Computed values

| compound | symmetry | case | functional | remark | result |
|---|---|---|---|---|---|
| Ni(CH$_{2}$CHCH$_{2}$)$_{2}$* + H* → Ni(CH$_{2}$CHCH$_{2}$)* + CH$_{3}$CHCH$_{2}$* on Si-terminated NiSi$_{2}$(111) | - | - | r²SCAN+rVV10//rev-vdW-DF2 | the same calculation in rev-vdW-DF2 missed its lab check; the saddle is only one stage's, and another may be higher; DFT didn't follow the whole path | E$_{TS}$ − E$_{IS}$, with the reactants adsorbed separately as the initial state 0.81 eV |
| Lu-substituted wurtzite AlN (8.33% cation-site substitution) | - | (0001) film at +1% biaxial strain, one quasi-random Al44Lu4N48 cell, uniform polarization reversal through the layered hexagonal structure | r²SCAN+rVV10 | - | mean anion displacement between the two polarization states, relative to the cations 1.119 angstrom; path-averaged dynamical charge of the anion -3.01 e |
| rutile magnesium difluoride | P4$_{2}$/mnm | Sb on the Mg site ($\mathrm{Sb_{Mg}}$) | HSE06 hybrid DFT | - | shortest Sb–F separation, defect charge +3 1.88 angstrom; magnitude of the Sb displacement from its lattice site for defect charge +3 0.01 angstrom; shortest Sb–F separation, defect charge +2 2.02 angstrom; magnitude of the Sb displacement from its lattice site for defect charge +2 0.01 angstrom; shortest Sb–F separation, defect charge +1 2.14 angstrom; magnitude of the Sb displacement from its lattice site for defect charge +1 0.14 angstrom |
| amorphous Si3N4 with 4.3 NH2 and 4.3 NH per nm² | - | reaction [C5H7O2]* + Mo(C6H6)2 → [C5H7O2]Mo(C6H6)* + C6H6 at a full inhibitor layer of acetylacetone (enol) (bound by Hacac + NH2* → C5H7O2* + NH3; 3.4 per nm²), 1.16 nm² cell, gas at 10 Pa | transition-state theory on r²SCAN+rVV10 | not checked against measurements; its edge-sharing tetrahedra may be unusually reactive; one patch of a glass that a learned potential made; the slab has a lower form; with estimated vibrations | −k$_{B}$ d ln k$_{des}$/d(1/T) of the gaseous product at 250 °C 0.43 eV; log10 of the frequency factor for desorption of the gaseous product in s⁻¹ at 250 °C 16.4; log10 of the first-order rate constant for desorption of the gaseous product in s⁻¹ at 250 °C 12.2 |
| a-GaZnO (Ga:Zn = 1:2) | - | O atom (neighbours Ga at 1.86 Å (which has 4 O), Ga at 1.88 Å (4 O), Zn at 2.02 Å (4 O); 3.78 Å from the defect) at an O vacancy (charge 0; the missing O was bonded to 1 Ga and 2 Zn; nearest metals Zn at 1.4 Å, Ga at 1.5 Å, Zn at 2.2 Å, Ga at 3.2 Å and Ga at 3.5 Å) | LAK on r²SCAN geometries | such values missed their lab check; a learned potential made the glass; the sign means little, as η is near 1 | nuclear quadrupole coupling constant C_Q of ¹⁷O -4.16 MHz; EFG tensor asymmetry 0.95 |
| OH-terminated amorphous InGaZnO$_{4}$ (6.9 OH nm⁻²) | - | surface Ga atom (bonded to 3 O, and to C of the adsorbate; 1.0 Å below the adsorbate-free surface's top heavy atom) beside reacted GaMe3 (split into C2H6Ga (on O) and CH3 (on Ga)), coverage 0.86 per nm² | PBEsol ΔSCF on r²SCAN+rVV10 geometries | its lab check passed, but had no case like this; one small patch, and a learned potential made the glass; the surface is metastable, as it has a lower form; its calibration, in a metal, may not carry over; other products may be lower | Ga 2p3/2 binding energy (referenced to the vacuum level of the adsorbate-free surface, calibrated to one measured line) 1121.56 eV |
| aqueous conversion of [Ce(C2H5O7P2)(OH)(H2O)5]⁻ (square antiprismatic, doublet, ligand bound by 2 phosphoryl O, protonated at alcohol O and phosphoryl O) to [Ce(C2H5O7P2)(OH)(H2O)3]⁻ (octahedral, doublet, ligand bound by 2 phosphoryl O, protonated at alcohol O and phosphoryl O) | - | balanced by liquid water; ligand, in any protonation state: 1-hydroxyethane-1,1-diphosphonate | ωB97M-V/SMD//B3LYP-D4 with no outer waters | not checked against measurements | standard free energy change ΔG° at 25 °C -13.3 kJ/mol |
| hydroxylated α-cristobalite SiO$_{2}$(101) with 4.9 single silanols per nm² | - | etch step (*O)3Si(OH) + HCl(g) + H2O(g) → (*O)3SiCl + H2O(g) + H2O(g) (HCl replacing OH, with H2O as the proton's relay), 1.63 nm² cell | ωB97M-V//r²SCAN+rVV10 | not checked against measurements | total binding energy of the two co-adsorbed molecules before reaction (negative if bound) -1.08 eV; net reaction energy including product desorption, relative to the separated reactants 0.19 eV; final-state energy before desorption, relative to the separated reactants -0.29 eV; energy to desorb both gaseous products 0.48 eV |
| Mg-doped polar orthorhombic ZrO$_{2}$ (Pca2₁) with Mg on 3.12% of cation sites and charge-compensating vacancies on 1.56% of O sites | - | (001) film at 0% biaxial strain, one quasi-random Zr31MgO63 cell, uniform polarization reversal with the polar and spacer layers swapping roles | DFT-LDA | not checked against measurements | ferroelectric switching barrier 39.4 meV per formula unit; energy difference between the reversed and initial states at fixed dopant positions 20.7 meV per formula unit; spontaneous polarisation along c, taken as half the switched charge 52.0 μC/cm2 |
| exit-channel complex of the gas-phase MoO$_{2}$F$_{2}$ + Al(C$_{2}$H$_{5}$)$_{3}$ → MoO$_{2}$(C$_{2}$H$_{5}$)F + Al(C$_{2}$H$_{5}$)$_{2}$F ligand exchange | - | singlet | PW6B95-D3(BJ)//ωB97X-D3(BJ) | not checked against measurements | enthalpy minus the summed enthalpies of the isolated reactants, all at 298 K -213.0 kJ/mol |
| the gas-phase ion-pair formation e⁻ + Ta(NH2) → Ta⁺ + NH2⁻ + e⁻ | - | - | CCSD(T)//ωB97X-D3(BJ) | not checked against measurements; an atom's spin-orbit lowering may be too small | thermochemical threshold E$_{th}$(0 K) 10.81 eV |
| Sr$_{2}$Pt$_{2}$In | C2/c | r2SCAN structure, axes b < c < a | PBEsol + Boltzmann transport with a constant mean free path | not checked against measurements | [ρ(B) − ρ(0)]/ρ(0) (orbital, B ⊥ J, mean of three axes, Bλ = 100 T nm) 2.9 %; [ρ(B) − ρ(0)]/ρ(0) (orbital, B ⊥ J, mean of three axes, Bλ = 1000 T nm) 63 %; orbital Δρ$_{∥}$/ρ$_{0}$ averaged over three axes at Bℓ = 100 T·nm 1.4 %; orbital Δρ$_{∥}$/ρ$_{0}$ averaged over three axes at Bℓ = 1000 T·nm 31 % |
| In-Ga-Zn oxide (amorphous, 1:1:4 metal atomic ratio) | - | Ga atom (neighbours O at 1.82, 1.86 and 1.90 Å; nearest metal In at 3.02 Å; 1.74 Å from the defect) with the most spin in its sphere at an O vacancy (charge +1; the missing O was bonded to 1 In, 1 Ga and 1 Zn; nearest metals Ga at 1.7 Å, In at 2.1 Å, Zn at 2.4 Å, In at 3.5 Å and In at 3.5 Å) | HSE06 on r²SCAN geometries | a learned potential made the glass; it may ionize in a larger cell; this form is never the stable one in HSE06 | l = 0 component of the spin population in the atom's PAW augmentation sphere 0.089 electrons; atomic p spin population (PAW sphere) 0.083 electrons; d spin density integrated over the atom's PAW sphere 0.016 electrons |
| amorphous In-Ga oxide (In:Ga = 1:1) | - | O atom (bonded to 2 In and 1 Ga; 3.29 Å from the defect) at an O vacancy (charge 0; the missing O was bonded to 2 In and 1 Ga; nearest metals Ga at 1.7 Å, In at 1.9 Å, In at 2.0 Å, Ga at 3.7 Å and In at 3.7 Å) | r2SCAN meta-GGA | not checked against measurements; a learned potential made the glass; the structure isn't a minimum in HSE06; with the core hole its sign may differ | initial-state oxygen 1s core-electron binding energy minus its mean value in the film without defects -0.46 eV; O 1s BE shift (initial state only, same atom, defective minus pristine) 0.17 eV |
| In-Ga-Zn oxide (amorphous, 1:4:1 metal atomic ratio) | - | Zn atom (bonded to 4 O; 3.64 Å from the defect) at interstitial H (charge +1; as a hydroxyl; nearest metals Ga at 2.4 Å, Ga at 2.6 Å, In at 2.6 Å, Ga at 2.8 Å and Ga at 2.9 Å) | LAK on r²SCAN geometries | such values missed their lab check; a learned potential made the glass; includes a lasting rearrangement of the glass | ⁶⁷Zn quadrupole coupling C_Q (eQV_zz/h) 21.9 MHz |
| gaseous SnH2Ph | - | name: dihydrido(phenyl)tin | ωB97X-D3(BJ) | - | Sn–H interatomic distance (central atom to ligand) 1.718 angstrom; Sn–C interatomic distance (central atom to ligand) 2.124 angstrom; C–Sn–H angle 109 degrees; hydrogen–tin–hydrogen angle 110 degrees |